Calculated properties

monoclinic calcium pyroarsenate (Ca2As2O7) (C2/c) / r2SCAN / volume per atom 14 Å³/atom